According to r2SCAN meta-GGA, 3C-SiC:Sb (F-43m, 1.56% of C sites, [Sb] = 7.6×10²⁰ cm⁻³) (periodic dopants in charge state q = 0, undoped lattice parameters from r2SCAN, w/o SOC) (remark: not checked against measurements; the valence band edge is ill-defined) has a theoretical mean energy of the impurity band in the gap (above the valence band edge) of 0.18 eV, a theoretical bottom of the impurity band in the gap (above the valence band edge) of -0.01 eV, a theoretical top of the impurity band in the gap (above the valence band edge) of 0.33 eV, a filling of the impurity band in the gap of 100 %, a share on Sb of the impurity band in the gap of 26 % and a share on Sb's neighbors of the impurity band in the gap of 10 %. At the TASK on r2SCAN geometries level, β-Ga2O3:Sb (C2/m, [Sb] = 9.5×10²⁰ cm⁻³, on 2.5% of Ga sites) (periodic supercell, dopant charge state q = 0, site next to 6 O, undoped r2SCAN cell parameters, site point group m, SOC not included) (remark: not checked against measurements) shows a theoretical mean energy of the impurity band in the gap (above the valence band edge) of 2.62 eV, a theoretical bottom of the impurity band in the gap (above the valence band edge) of 2.50 eV, a theoretical top of the impurity band in the gap (above the valence band edge) of 2.65 eV, a filling of the impurity band in the gap of 100 %, a share on Sb of the impurity band in the gap of 36 % and a share on Sb's neighbors of the impurity band in the gap of 53 %. At the TASK on r2SCAN geometries level, Ge (Fd-3m) doped with 1.56 at.% substitutional N (6.8×10²⁰ cm⁻³) (periodically doped with neutral impurities, r2SCAN cell parameters from before doping, excluding SOC, CB edge read at the L point) (remark: not checked against measurements) shows a theoretical mean energy of the impurity band in the gap (above the valence band edge) of 0.43 eV, a theoretical bottom of the impurity band in the gap (above the valence band edge) of -0.03 eV, a theoretical top of the impurity band in the gap (above the valence band edge) of 0.62 eV, a filling of the impurity band in the gap of 50 %, a share on N of the impurity band in the gap of 11 % and a share on N's neighbors of the impurity band in the gap of 29 %. According to LAK on r2SCAN geometries, β-Ga2O3 (space group C2/m) doped with 1.6×10²¹ cm⁻³ Sb (4.17% substitution on the Ga sublattice) (periodic supercell, dopant charge state q = 0, site next to 6 O, undoped r2SCAN cell parameters, site point group m, SOC not included) (remark: not checked against measurements; another form is close in energy, and other methods may prefer it) has a theoretical mean energy of the impurity band in the gap (above the valence band edge) of 2.49 eV, a theoretical bottom of the impurity band in the gap (above the valence band edge) of 2.14 eV, a theoretical top of the impurity band in the gap (above the valence band edge) of 2.59 eV, a filling of the impurity band in the gap of 100 %, a share on Sb of the impurity band in the gap of 36 % and a share on Sb's neighbors of the impurity band in the gap of 51 %.